* the gas-phase dissociative ionization e⁻ + YCl3(AsH3) → YCl3 + AsH3⁺ + 2 e⁻: B2GP-PLYP-D3(BJ)//ωB97X-D3(BJ) (remark: not checked against measurements) thermodynamic energy threshold E_thr at 0 K 10.53 eV
* e + VO2(OH) → OH + VO2+ + 2e (dissociative ionization, gas phase): B2GP-PLYP-D3(BJ)//ωB97X-D3(BJ) (remark: not checked against measurements) thermodynamic energy threshold E_thr at 0 K 12.82 eV
* gas-phase dissociative ionization e⁻ + BCl2(SMe) → BCl2⁺ + SMe + 2 e⁻: B2GP-PLYP-D3(BJ)//ωB97X-D3(BJ) (remark: not checked against measurements) thermodynamic energy threshold E_thr at 0 K 11.69 eV
* gas-phase ion-pair dissociation e⁻ + PtO(OH)2 → Pt(OH)2⁺ + O⁻ + e⁻: PBE0-D3(BJ)//ωB97X-D3(BJ) (remark: not checked against measurements; a ground state's spin is unsure) thermodynamic energy threshold E_thr at 0 K 11.18 eV
* gas-phase DEA reaction SiCl3(NCO) + e⁻ → SiCl2(NCO)⁻ + Cl: CCSD(T)//ωB97X-D3(BJ) (remark: not checked against measurements) thermodynamic energy threshold E_thr at 0 K 1.84 eV
* gas-phase DEA reaction GeHI + e⁻ → GeH⁻ + I: CCSD(T)//ωB97X-D3(BJ) (remark: not checked against measurements) thermodynamic energy threshold E_thr at 0 K 1.57 eV
* gas-phase ion-pair formation e⁻ + GaMe(hfac) → GaMe⁺ + hfac⁻ + e⁻, hfac: hexafluoroacetylacetonato: ωB97M-V//ωB97X-D3(BJ) (remark: not checked against measurements) thermodynamic energy threshold E_thr at 0 K 7.06 eV
* gas-phase dissociative electron attachment e⁻ + Si(OMe)3 → Si(OMe)2 + OCH3⁻: r2SCAN-D4//ωB97X-D3(BJ) (remark: not checked against measurements) thermodynamic energy threshold E_thr at 0 K 1.50 eV
* gas-phase ion-pair formation e⁻ + Ir(CO)(PMe3) → Ir(PMe3)⁻ + CO⁺ + e⁻: B2GP-PLYP-D3(BJ)//ωB97X-D3(BJ) (remark: not checked against measurements; includes a large, rough spin-orbit shift; a ground state's spin is unsure) thermodynamic energy threshold E_thr at 0 K 16.07 eV
* gas-phase dissociative ionization e⁻ + GeCl3(NEtMe) → GeCl2(NEtMe)⁺ + Cl + 2 e⁻: PBE0-D3(BJ)//ωB97X-D3(BJ) (remark: not checked against measurements) thermodynamic energy threshold E_thr at 0 K 11.02 eV
* the gas-phase ion-pair formation e⁻ + GeH2(NH2)2 → GeH(NH2)2⁺ + H⁻ + e⁻: PBE0-D3(BJ)//ωB97X-D3(BJ) (remark: not checked against measurements) thermodynamic energy threshold E_thr at 0 K 9.00 eV
* SeO2 + Br⁻ channel of DEA to gaseous SeO2Br: r2SCAN-D4//ωB97X-D3(BJ) (remark: not checked against measurements) thermodynamic energy threshold E_thr at 0 K -2.78 eV
* the gas-phase dissociative electron attachment e⁻ + WO(OMe)2 → W(OMe)2⁻ + O: B2GP-PLYP-D3(BJ)//ωB97X-D3(BJ) (remark: not checked against measurements) thermodynamic energy threshold E_thr at 0 K 7.67 eV
* gas-phase dissociative electron attachment e⁻ + GaCl2(OPh) → GaCl(OPh) + Cl⁻: ωB97M-V//ωB97X-D3(BJ) (remark: not checked against measurements) thermodynamic energy threshold E_thr at 0 K 0.57 eV
* gas-phase ion-pair dissociation e⁻ + SiF2I → SiF2⁺ + I⁻ + e⁻: CCSD(T)//ωB97X-D3(BJ) (remark: not checked against measurements) thermodynamic energy threshold E_thr at 0 K 8.89 eV
* gas-phase ion-pair formation e⁻ + Si(OEt)4 → Si(OEt)3⁺ + OEt⁻ + e⁻: ωB97M-V//ωB97X-D3(BJ) (remark: not checked against measurements) thermodynamic energy threshold E_thr at 0 K 9.50 eV